Computed values

Crystal	Symmetry	Method	Computed VBM–CBM gap [eV]
Pt5Ta4Mg	#123	r2SCAN	0.0
LuSeCl	Pmmn	HSE06	3.1
NbY3N4	#65	HSE06	0.0
EuRuGeSi	P21/m	HSE06	0.0
KLiZrO3	Cmcm	r2SCAN	4.2
NpK3O4	#13	HSE06	3.1
NbMnCuS4	#74	HSE06	0.0
CaB2TeO6	#148	HSE06	4.2